vdW-DF3-opt1 predicts that trigonal Ge3 S2 Se2 Te2 (P3m1, #156) has a density of electronic states g(E) within roughly 0.2 eV on either side of the Fermi level of 0.484 states/eV per atom.